Computed values

Calculations on Sc2Pt2BiSb in P-4m2 with HSE06 yield a calculated band gap of 0.4 eV.
With r2SCAN, we obtain for Al<sub>4</sub>TaSc in #216 a calculated band gap of 0.0 eV.
Calculations on rutile SnO2 in P42/mnm (-0.75% biaxial strain in the (100) plane) with PBEsol yield a calculated band gap of 1.0 eV. When unstrained SnO2 (rutile, P42/mnm) is measured, the band gap is 3.7 eV.
With HSE06, we obtain for GaB<sub>2</sub>NAs<sub>2</sub> in #156 (under 1.5 GPa pressure) a calculated band gap of 0.9 eV.